DFT results

diamond cubic Si (Fd-3m), N on Si's site next to interstitial F, charge 0
functional: DFT-r2SCAN
remark: such values missed their lab check; one k-point can split like atoms by about 0.3 eV; the frozen core may make Si's shifts 10 to 20% too large
initial-state Si 2p binding-energy shift from the perfect crystal (one atom 3.9 Å from the defect's centre, the higher in value of 2 sorts there): -0.10 eV
initial-state Si 2p binding-energy shift from the perfect crystal (mean over 3 atoms 4.0 Å from the defect's centre): -0.20 eV
initial-state Si 2p binding-energy shift from the perfect crystal (one atom 4.1 Å from the defect's centre): -0.19 eV
initial-state Si 2p binding-energy shift from the perfect crystal (one atom 4.3 Å from the defect's centre): 0.04 eV

4H-carborundum, silicon antisite on the carbon site, 4H polytype, charge 0, on the C site with 4 Si at 1.89 Å
functional: DFT-r2SCAN
remark: such values missed their lab check; the frozen core may make Si's shifts 10 to 20% too large
initial-state Si 2p binding-energy shift from the perfect crystal (one atom 0.0 Å from the defect's centre): -2.86 eV
initial-state Si 2p binding-energy shift from the perfect crystal (mean over 3 atoms 2.1 Å from the defect's centre, the lower in value of 2 sorts there): -0.57 eV
initial-state Si 2p binding-energy shift from the perfect crystal (one atom 2.1 Å from the defect's centre, the higher in value of 2 sorts there): -0.51 eV
initial-state Si 2p binding-energy shift from the perfect crystal (one atom 3.2 Å from the defect's centre): 0.17 eV
initial-state Si 2p binding-energy shift from the perfect crystal (one atom 4.8 Å from the defect's centre): -0.09 eV